DFT results

1. interstitial H near the interface of amorphous HfO2 on amorphous InGa3Zn2O8, 4.9 Å into the amorphous InGa3Zn2O8 from interface 1, bonded to 1 O at charge +1, bonded to 1 Ga + 1 Zn at charge -1: HISS (remark: one site in one model; one charge is only metastable; the glass itself may hold the carrier; its depth differs with its charge; the same calculation in HSE06 missed its lab check) thermodynamic charge-state transition energy (+1/-1) measured from the valence band top of amorphous InGa3Zn2O8 4.34 eV
2. a-Al2O3/a-InGa3Zn2O8 interface with a nearby oxygen vacancy, at a depth of 5.0 Å in amorphous InGa3Zn2O8 from interface 1, with 2 Ga and 2 Zn nearest neighbors: HISS (remark: one site in one model; the glass itself may hold the carrier; includes a wider rearrangement of the stack; not converged with the cell's size; a lower structure may be missing; the same calculation in HSE06 missed its lab check) thermodynamic charge-state transition energy (+2/0) measured from the valence band top of amorphous InGa3Zn2O8 3.16 eV